Calculations on NaO6Si2V pyroxene with HSE06+D3 yield an isotropic shear modulus of 76.7 GPa, an isotropic Young's modulus of 192 GPa, an isotropic Poisson's ratio of 0.252, an elastic constant C11 of 239 GPa, an elastic constant C12 of 97.4 GPa and an elastic constant C13 of 58.3 GPa.